First-principles data

With transition-state theory on rev-vdW-DF2//r²SCAN+rVV10, we obtain for the reaction O-H* + HfCl4 → O-HfCl3* + HCl at a full inhibitor layer of trimethoxy(propyl)silane (bound by Si(nPr)(OMe)3 + H* → SiC5H13O2* + CH4O; 2.8 per nm²), less one molecule per cell, on amorphous SiO2 with 4.1 OH per nm² (1.45 nm² cell, gas at 10 Pa) (remark: not checked against measurements; an unconfirmed saddle; one patch of a glass that a learned potential made; the slab has a lower form; with estimated vibrations) a Arrhenius activation energy of the reaction from the adsorbed state (250 °C) of 0.40 eV, a log10 of the rate constant of the reaction from the adsorbed state in s⁻¹ (250 °C) of 9.2, a log10 of the reverse rate constant in s⁻¹ (250 °C) of 10.3 and a log10 of the reaction probability per collision (250 °C) of 0.0. Calculations on the reaction O-H* + MoO2Cl2 → O-MoO2Cl* + HCl at a full inhibitor layer of (dimethylamino)trimethylsilane (bound by SiMe3(NMe2) + H* → SiC3H9* + C2H7N; 2.0 per nm²) on β-Si3N4(0001) with 6.0 OH and 6.0 NH per nm² (1.50 nm² cell, gas at 10 Pa) with transition-state theory on optB88-vdW//r²SCAN+rVV10 (remark: not checked against measurements; from a constrained structure, not a true saddle; the slab has a lower form; with estimated vibrations) yield a Arrhenius activation energy of the reaction from the adsorbed state (400 °C) of 1.15 eV, a log10 of the rate constant of the reaction from the adsorbed state in s⁻¹ (400 °C) of 3.8 and a log10 of the reaction probability per collision (400 °C) of -10.3. Calculations on the reaction Ru(dmbd)(CO)3 → C9H9O3Ru* + H* (by C-H scission; Ru(dmbd)(CO)3 = tricarbonyl(2,3-dimethylbutadiene)ruthenium) at a full inhibitor layer of bis(dimethylamino)dimethylsilane (bound by SiMe2(NMe2)2 → SiC6H17N2* + ½ H2; 1.9 per nm²) on Ru (0001), bare (1.57 nm² slab cell, gas phase at 10 Pa) with transition-state theory on rev-vdW-DF2//r²SCAN+rVV10 (remark: not checked against measurements; an unconfirmed saddle; the inhibitors move aside, over an unknown barrier; with estimated vibrations) yield a Arrhenius activation energy of the reaction from the adsorbed state (250 °C) of 1.33 eV, a log10 of the rate constant of the reaction from the adsorbed state in s⁻¹ (250 °C) of -1.1, a log10 of the reverse rate constant in s⁻¹ (250 °C) of 5.3 and a log10 of the reaction probability per collision (250 °C) of -16.3.